1. FrAc$_2$SbTe$_2$ [P$\bar{3}$m1]: r2SCAN+D4 elastic shear modulus 18 GPa, Young modulus 46 GPa
2. CuV2O6 [P-1]: DFT-HSE06 calculated minimum direct energy gap 3.79 eV, calculated density 3.67 g cm⁻³, ΔE vs. competing phases 2 meV per atom
3. BaMg$_2$O$_3$ [Immm]: DFT-HSE06 calculated minimum direct energy gap 4.93 eV
4. AgSc$_2$Te$_4$ [R$\bar{3}$m]: DFT-r2SCAN total magnetic moment per atom 0.00 Bohr magnetons per atom